We ran HSE06+D3(BJ) on a near-interfacial H_i defect in the a-HfO2/single-layer WSe2 heterostructure (interface 2, 0.3 Å deep in monolayer WSe2, binds 1 O when in charge state +1 and 1 Se when in charge state -1) (remark: one site in one model) and found that its net magnetic moment (spin only) in charge state -1 is 0.00 Bohr magnetons, its shortest bond length of the H atom, to Se, charge state -1 is 1.578 Å and its IAO charge of the H atom, charge state -1 is -0.09 e. We ran HSE on interstitial H near the interface of Al2O3 on Ge(001) (0.5 Å into the amorphous Al2O3 from interface 2, the lower (001) face of Ge against Al2O3, bonded to 1 O at charge +1, bonded to 1 O at charge -1) (remark: one site in one model) and found that its net magnetic moment (spin only) in charge state 0 is 1 Bohr magnetons, its shortest bond length of the H atom, to Ge, charge state 0 is 1.512 Å, its IAO charge of the H atom, charge state 0 is -0.04 e and its largest atomic Hirshfeld spin population, on Ge, charge state 0 is 0.42 Bohr magnetons. When Zn interstitial in hydrogenated amorphous silicon (a-Si:H, 10 at.% H) (q = 0, cell-to-cell mean) is calculated with r²SCAN (remark: a learned potential made the glass), the total spin moment at the initial state (IS) of the hop is 0.0 Bohr magnetons, the NN distance of Zn (initial state, IS, of the migration path) is 2.26 Å and the strain energy of the glass in the initial state of migration is 1.17 eV. We ran HSE on Re adatom on a freestanding 2H-WSe2 monolayer (remark: the same atoms are lower as another defect; such sites, shapes and spins missed their lab check) and found that its total spin moment, charge state +1 is 0.0 Bohr magnetons, its nearest-neighbor distance of the Re atom (to W) in the +1 charge state is 2.30 Å, its Bader net charge on rhenium in charge state +1 is 0.24 e, its total spin moment, charge state 0 is 1 Bohr magnetons, its nearest-neighbor distance of the Re atom (to W) in the 0 charge state is 2.26 Å and its Bader net charge on rhenium in charge state 0 is 0.24 e.